When orthorhombic ordered Mg0.5Hg0.5Se (space group Pna21) is calculated with r2SCAN+rVV10, the electron mass (along c) is 0.14 m_e, the electron mass (along b) is 0.15 m_e and the electron mass (along a) is 0.17 m_e.

When monoclinic FeCuAsO6 (space group C2/c) is calculated with r2SCAN+U, the electron mass (at 21° from [101]) is 1.9 m_e, the electron mass (along b) is 2.1 m_e and the electron mass (at 11° from [10−1]) is 4.7 m_e.

When monoclinic USr2Rb3O6 (space group C2/m) is calculated with r2SCAN+U, the electron mass (at 2° from a) is 1.8 m_e, the electron mass (along b) is 2.2 m_e and the electron mass (at 2° from the normal to the ab plane) is 4.1 m_e.

We ran r2SCAN+rVV10 on triclinic C10H15NO2 (space group P-1) and found that its electron mass (at 8° from the normal to the ac plane) is 11 m_e and its electron mass (at 9° from [101]) is 44 m_e.

We ran r²SCAN on tetragonal In2MgF4 (space group I4/mmm) and found that its electron mass (in the ab plane) is 0.34 m_e and its electron mass (along c) is 0.66 m_e.

We ran r²SCAN on Li4O(CO3) (space group Cm) and found that its electron mass (at 17° from a) is 0.93 m_e, its electron mass (along b) is 1.0 m_e and its electron mass (at 17° from the normal to the ab plane) is 1.6 m_e.

When orthorhombic TeSeO4 (space group Pmmn) is calculated with r2SCAN+rVV10, the electron mass (along c) is 0.56 m_e, the electron mass (along b) is 1.2 m_e and the electron mass (along a) is 4.0 m_e.

When CaTeO4 (space group P2/c) is calculated with r²SCAN, the electron mass (normal to the ab plane) is 0.53 m_e, the electron mass (along b) is 0.53 m_e and the electron mass (along a) is 0.66 m_e.

When monoclinic GaRb3Se3 (space group C2/m) is calculated with r2SCAN+rVV10, the electron mass (at 16° from [101]) is 0.26 m_e, the electron mass (along b) is 0.29 m_e and the electron mass (at 9° from [10−1]) is 0.35 m_e.

We ran r2SCAN+rVV10 on C18H14BrNO2S (space group P-1) and found that its electron mass (at 4° from a) is 8.9 m_e and its electron mass (at 13° from the normal to the ab plane) is 35 m_e.

When Rb3TiF7 (space group P4/mbm) is calculated with r²SCAN, the electron mass (along c) is 33 m_e.

We ran r²SCAN on rhombohedral ZnNaHSe (space group R-3m) and found that its electron mass (in the ab plane) is 0.17 m_e and its electron mass (along c) is 0.46 m_e.

When KLi2SbCl6 (space group R-3) is calculated with r2SCAN+rVV10, the electron mass (in the ab plane) is 0.96 m_e and the electron mass (along c) is 11 m_e.

We ran r2SCAN+rVV10 on orthorhombic InBa3P3 (space group Pnma) and found that its electron mass (along b) is 0.19 m_e, its electron mass (along a) is 0.92 m_e and its electron mass (along c) is 1.1 m_e.

We ran r²SCAN on monoclinic ScBi3O6 (space group P21/c) and found that its electron mass (at 27° from the normal to the bc plane) is 0.43 m_e, its electron mass (at 7° from [10−1]) is 0.58 m_e and its electron mass (along b) is 0.83 m_e.

We ran r2SCAN+rVV10 on CsMgAuSe2 (space group Cmme) and found that its electron mass (along b) is 0.38 m_e, its electron mass (along c) is 0.41 m_e and its electron mass (along a) is 0.45 m_e.